Calculations on SrNi<sub>2</sub>Ga<sub>2</sub> (I4/mmm, No. 139) (same cell size and shape as SrNi<sub>2</sub>Si<sub>2</sub>) with r²SCAN yield a ⟨d<sub>NN</sub>⟩ of 2.507 Å and an average Ga-site bond length (4 nearest neighbors) of 2.337 Å. Calculations on NaCaTlGe (F-43m, No. 216) (same cell size and shape as NaCaTlSn) with r²SCAN yield a ⟨d<sub>NN</sub>⟩ of 3.301 Å and an average Ge-site bond length (8 nearest neighbors) of 3.301 Å. With r²SCAN, we obtain for Ti2ZnN (R-3m) (+2.4% uniaxial strain along [1-100], other dimensions held) a ⟨d<sub>NN</sub>⟩ of 2.258 Å, a minimum first-shell distance around Ti of 2.075 Å and a longest Ti–neighbour distance in the first coordination sphere of 2.107 Å. With PBEsol, we obtain for L12 PtNi3 (Pm-3m) (+2% biaxial strain in the (111) plane, other dimensions held) a ⟨d<sub>NN</sub>⟩ of 2.562 Å, a minimum first-shell distance around Pt of 2.562 Å and a longest Pt–neighbour distance in the first coordination sphere of 2.596 Å. Calculations on La<sub>2</sub>YSbAs (Pmc2<sub>1</sub>, No. 26) (same cell size and shape as La<sub>2</sub>YSbP) with r²SCAN yield a ⟨d<sub>NN</sub>⟩ of 3.077 Å and an average As-site bond length (9 nearest neighbors) of 3.208 Å. With r²SCAN, we obtain for V<sub>6</sub>PdPt (Pm-3, No. 200) (same cell size and shape as Ta<sub>6</sub>PdPt) a ⟨d<sub>NN</sub>⟩ of 2.623 Å and an average V-site bond length (14 nearest neighbors) of 3.004 Å. Calculations on CaGe2O5 (P-1) (+3% biaxial strain in the (010) plane, other dimensions held) with HSE06 yield a ⟨d<sub>NN</sub>⟩ of 1.859 Å, a minimum first-shell distance around Ca of 2.324 Å and a longest Ca–neighbour distance in the first coordination sphere of 3.230 Å. Calculations on NiSeBr (C2/m, No. 12) (same cell size and shape as PdSeBr) with r2SCAN+rVV10 yield a ⟨d<sub>NN</sub>⟩ of 2.344 Å and an average Ni-site bond length (4 nearest neighbors) of 2.353 Å. Calculations on Co<sub>6</sub>VSi<sub>4</sub> (P-6m2, No. 187) (same cell size and shape as Co<sub>6</sub>ZrSi<sub>4</sub>) with PBEsol yield a ⟨d<sub>NN</sub>⟩ of 2.273 Å and an average V-site bond length (12 nearest neighbors) of 2.823 Å. Calculations on Ca5PdCu4 (P4/mmm) (on the lattice of Ca5PdAg4) with r²SCAN yield a ⟨d<sub>NN</sub>⟩ of 3.149 Å and a first-shell ⟨d⟩ at the Cu site of 3.302 Å. Calculations on MgCdZn2S4 (I-42m) (+2.25% biaxial strain in the (001) plane, other dimensions held) with HSE06 yield a ⟨d<sub>NN</sub>⟩ of 2.433 Å, a minimum first-shell distance around S of 2.405 Å and a longest S–neighbour distance in the first coordination sphere of 2.565 Å. With r²SCAN, we obtain for Mg<sub>4</sub>TiSnO<sub>8</sub> (P-1, No. 2) (biaxially strained by -1.5% in the (001) plane, cell otherwise fixed) a ⟨d<sub>NN</sub>⟩ of 1.936 Å, a minimum first-shell distance around O of 1.925 Å and a longest O–neighbour distance in the first coordination sphere of 2.218 Å.